* P at the (10-13)[1-210] symmetric tilt grain boundary in hcp Ru, substituting on the most compressed Ru site, one solute atom per 0.67 nm²: r2SCAN meta-GGA (remark: this method missed its lab check) E_seg relative to a substitutional site in bulk Ru (negative if bound) -0.43 eV